Calculated properties

We ran MACE-MPA-0 (machine-learned potential) on HgAgPS2O2 [#5] (remark: without LO-TO splitting) and found that its top zone-centre optical mode is 1009 cm-1.
When Y2SiWO8 [I-4] is calculated with hybrid DFT (HSE06), the conduction-band effective mass is 2.06 m_0.
We ran SevenNet-0 (machine-learned potential) on InAl5PAs5 [P3m1] (remark: without LO-TO splitting) and found that its top zone-centre optical mode is 346 cm-1.
When nickel germanate [#227] (+3% uniaxial strain parallel to [110]) is calculated with vdW-DF2, the largest single-site spin moment (m_max) is 1.573 Bohr magnetons, the energy difference ΔE with respect to the unstrained lattice is 5.416 meV per atom and the uniaxial stress σ (positive in tension) is 5.442 GPa. Experiment gives unstrained Ni2GeO4 (spinel, Fd-3m) an ordered moment of 2.2 μB (for Ni, neutron diffraction).
We ran DFT (r2SCAN) on zirconium silicon selenide [#129] (remark: without LO-TO splitting) and found that its top zone-centre optical mode is 344 cm-1.
We ran PET-OMAD-S (machine-learned potential) on Sn13C [#44] and found that its formation enthalpy is 0.21 eV per atom.
We ran DFT-PBEsol on AlPt2CaSi [#129] (remark: doubtful) and found that its aggregate Young's modulus Y (VRH) is 53.82 GPa, its polycrystalline shear wave velocity is 1.436 km s⁻¹ and its θD from the mean sound velocity is 186.6 K.
When Cu9Au2PtNi3 [#8] is calculated with EAM (force field), the lowest zone-center optical phonon frequency (negative if imaginary) is 45.17 cm-1.